DFT results

PBEsol gives a single Pt adatom on Rh(111) under 1.5% of biaxial compression (remark: the same calculation in r2SCAN+rVV10 missed its lab check on metal adatoms) an adatom binding energy relative to the free atom (negative = bound) of -5.200 eV.
PBEsol predicts that a single Y adatom on the Zn(0001) surface (remark: the same calculation in r2SCAN+rVV10 missed its lab check on metal adatoms) has an adatom binding energy relative to the free atom (negative = bound) of -3.437 eV.